Calculated properties

At the r2SCAN meta-GGA level, a substitutional rhodium impurity at the nickel site (Rh_Ni) in NiSi (No. 62) (remark: not checked against measurements) shows a solution energy (against bulk Rh and bulk Ni) of -0.68 eV.
At the r2SCAN+rVV10 on rescaled r2SCAN geometries level, P trapped at a vacancy of Ti in Ti2AlC (No. 194) (P next to 5 Ti and 7 Al, one Al atom moved from its own site to a site of Ti, including the vacancy's formation, P taken from P2 gas, removed Ti referred to the pure element) (remark: not checked against measurements) shows a solution energy (without zero-point energy) of 0.09 eV and a solution energy (with zero-point energy from r2SCAN) of 0.09 eV.
According to r2SCAN meta-GGA, a substitutional osmium impurity at the aluminum site (Os_Al) in TiAlN2 (No. 141) (an ordered alloy) (remark: not checked against measurements) has a solution energy (against bulk Os and bulk Al) of 4.02 eV.
At the r2SCAN meta-GGA level, Fe on Zr's site in Zr (P63/mmc) (remark: not checked against measurements) shows a solution energy (against bulk Fe) of 0.97 eV.
According to r2SCAN+rVV10 on r2SCAN geometries, borosilicate glass with 4 B per 15 Si and one extra Ca atom (charge +1, Fermi level at mid-gap, mean over cells' lowest sites) (remark: not checked against measurements; the glass is a bond-switching model; charge or spin leaves the guest in some cells) has a solution energy (against bulk Ca) of -0.85 eV and a solution energy (against a free Ca atom) of -3.09 eV.
At the PBE0-D3(BJ) on r2SCAN+rVV10 geometries level, one N2 molecule in amorphous As2Se3 network (at one cell's lowest site, centred 2.8 Å from the nearest atom of the undisturbed glass, closest contact N to As 3.12 Å) (remark: not checked against measurements; a learned potential made the glass) shows a solution energy (from the free gas, negative if bound) of -0.19 eV.
According to r2SCAN meta-GGA, a substitutional osmium impurity at the nitrogen site (Os_N) in ZrN (No. 225) (remark: not checked against measurements) has a solution energy (against bulk Os and N2) of 8.00 eV.
According to r2SCAN meta-GGA, a substitutional molybdenum impurity at the silicon site (Mo_Si) in Ni3Si (No. 221) (rich limits set by the pure elements or spontaneous vacancies, ignoring other compounds) (remark: not checked against measurements) has a solution energy (Ni-rich, Mo from bulk Mo) of 0.30 eV and a solution energy (Si-rich, Mo from bulk Mo) of 2.04 eV.
According to optB86b-vdW on r2SCAN geometries, a substitutional chromium impurity at the aluminum site (Cr_Al) in ScAl (No. 221) (remark: not checked against measurements) has a solution energy (against bulk Cr and bulk Al) of 1.21 eV.
According to RPBE on r2SCAN geometries, a substitutional palladium impurity at the nitrogen site (Pd_N) in Ta4N3 (No. 139) (vacancy-ordered rock-salt structure, the lowest of the inequivalent sites) (remark: not checked against measurements) has a solution energy (against bulk Pd and N2) of 6.10 eV.
At the r2SCAN meta-GGA level, a substitutional niobium impurity at the aluminum site (Nb_Al) in V2AlC (No. 194) (remark: not checked against measurements) shows a solution energy (against bulk Nb and bulk Al) of 0.90 eV.
At the PBEsol on r2SCAN geometries level, amorphous W39Si23N38 with one added Re atom (relaxed from the largest voids, mean over sites) (remark: not checked against measurements; a learned potential made the glass; the glass settled further at some sites) shows a solution energy (against bulk Re) of 0.54 eV.
At the RPBE on r2SCAN geometries level, Rh on Ti's site in TiC (Fm-3m) (rich limits set by the pure elements or spontaneous vacancies, ignoring other compounds) (remark: not checked against measurements) shows a solution energy (Ti-rich, Rh from bulk Rh) of 2.34 eV and a solution energy (C-rich, Rh from bulk Rh) of 1.84 eV.
According to PBEsol on r2SCAN geometries, interstitial gold (Au_i) in ZrC (No. 225) (remark: not checked against measurements; it pushes an atom of C off its site) has a solution energy (against bulk Au) of 6.81 eV.
According to PBE0-D3(BJ) on r2SCAN+rVV10 geometries, one H2 molecule in amorphous ZrSiO4 network (at one cell's lowest site, centred 2.79 Å from the nearest atom of the undisturbed glass, closest contact H to O 2.47 Å) (remark: not checked against measurements; a learned potential made the glass) has a solution energy (from the free gas, negative if bound) of -0.16 eV.
According to r2SCAN meta-GGA, Ru on Si's site in TiSi (Pnma) (rich limits set by the pure elements or spontaneous vacancies, ignoring other compounds) (remark: not checked against measurements) has a solution energy (Ti-rich, Ru from bulk Ru) of -0.05 eV and a solution energy (Si-rich, Ru from bulk Ru) of 1.56 eV.
At the r2SCAN meta-GGA level, amorphous Sc2O3 with one added Ir atom (charge 0, mean over cells' lowest sites) (remark: not checked against measurements; a learned potential made the glass) shows a solution energy (against bulk Ir) of 3.56 eV and a solution energy (against a free Ir atom) of -3.54 eV.
At the r2SCAN meta-GGA level, a substitutional iron impurity at the carbon site (Fe_C) in Ti2CN (No. 141) (an ordered alloy) (remark: not checked against measurements) shows a solution energy (against bulk Fe and diamond) of 5.91 eV.
At the r2SCAN meta-GGA level, Ga on N's site in MoN (Pnma) (rich limits set by the pure elements or spontaneous vacancies, ignoring other compounds) (remark: not checked against measurements; the perfect host can distort, which makes this less sure) shows a solution energy (Mo-rich, Ga from bulk Ga) of 4.61 eV and a solution energy (N-rich, Ga from bulk Ga) of 5.64 eV.
According to PBEsol on rescaled r2SCAN geometries, S trapped at a vacancy of Si in IrSi (No. 62) (S next to 6 Ir and 2 Si, including the vacancy's formation, S taken from S2 gas, removed Si referred to the pure element) (remark: not checked against measurements) has a solution energy (without zero-point energy) of 1.11 eV and a solution energy (with zero-point energy from r2SCAN) of 1.14 eV.
At the RPBE on r2SCAN geometries level, a substitutional scandium impurity at the silicon site (Sc_Si) in CoSi2 (No. 225) (rich limits set by the pure elements or spontaneous vacancies, ignoring other compounds) (remark: not checked against measurements) shows a solution energy (Co-rich, Sc from bulk Sc) of -0.13 eV and a solution energy (Si-rich, Sc from bulk Sc) of 0.49 eV.
According to HSE06 on r2SCAN geometries, amorphous HfSiO4 with one added Ag atom (charge +1, Fermi level at mid-gap, mean over cells' lowest sites) (remark: not checked against measurements; a learned potential made the glass) has a solution energy (against a free Ag atom) of -1.91 eV.
At the r2SCAN on r2SCAN+rVV10 geometries level, one Ne atom in amorphous HfAl2O5 network (at one cell's lowest site, centred 2.43 Å from the nearest atom of the undisturbed glass, closest contact Ne to O 2.54 Å) (remark: not checked against measurements; a learned potential made the glass) shows a solution energy (from the free gas, negative if bound) of 0.33 eV.
At the optB86b-vdW on r2SCAN geometries level, Ca on Ru's site in Ru (P63/mmc) (remark: not checked against measurements) shows a solution energy (against bulk Ca) of 2.40 eV.
At the DD-PBE0 on r2SCAN geometries level, an extra Rh atom in amorphous SiOₓ with x = 1.5 (charge +2, Fermi level at mid-gap, mean over cells' lowest sites) (remark: not checked against measurements; the glass is a bond-switching model; the glass settled further in some cells; charge or spin leaves the guest in some cells) shows a solution energy (against a free Rh atom) of -0.29 eV.
According to PBEsol on rescaled r2SCAN geometries, interstitial oxygen (O_i) in NbSi2 (No. 180) (most stable site, O next to 2 Si, O taken from H2O with release of H2) (remark: not checked against measurements) has a solution energy (without zero-point energy) of 2.28 eV and a solution energy (with zero-point energy from r2SCAN) of 2.07 eV.
At the r2SCAN meta-GGA level, a substitutional lanthanum impurity at the tungsten site (La_W) in W2N (No. 141) (remark: not checked against measurements; the host's order may not be its lowest; the ideal crystal is unstable in this method) shows a solution energy (against bulk La and bulk W) of 1.03 eV.
According to r2SCAN meta-GGA, Cl trapped at a vacancy of B in TaB2 (No. 191) (Cl next to 1 B, including the vacancy's formation, Cl taken from Cl2 gas, removed B referred to the pure element) (remark: not checked against measurements; the real crystal is probably full of vacancies, unlike this ideal one) has a solution energy (without zero-point energy) of 8.14 eV and a solution energy (with zero-point energy) of 8.18 eV.
At the r2SCAN+rVV10 level, one Ar atom in amorphous Ga2O3 network (at one cell's lowest site, centred 2.62 Å from the nearest atom of the undisturbed glass, closest contact Ar to O 2.85 Å) (remark: not checked against measurements; a learned potential made the glass) shows a solution energy (from the free gas, negative if bound) of 0.20 eV and a zero-point correction to the solution energy of 0.03 eV.
According to r2SCAN meta-GGA, a substitutional chromium impurity at the palladium site (Cr_Pd) in Pd2Si (No. 189) (the lowest of the inequivalent sites, rich limits set by the pure elements or spontaneous vacancies, ignoring other compounds) (remark: not checked against measurements) has a solution energy (Pd-rich, Cr from bulk Cr) of 0.89 eV and a solution energy (Si-rich, Cr from bulk Cr) of -0.15 eV.
According to RPBE on r2SCAN geometries, a substitutional zirconium impurity at the tantalum site (Zr_Ta) in Ta4N5 (No. 87) (remark: not checked against measurements) has a solution energy (against bulk Zr and bulk Ta) of -1.20 eV.
At the r2SCAN meta-GGA level, a substitutional hafnium impurity at the vanadium site (Hf_V) in V2N (No. 162) (remark: not checked against measurements) shows a solution energy (against bulk Hf and bulk V) of 0.37 eV.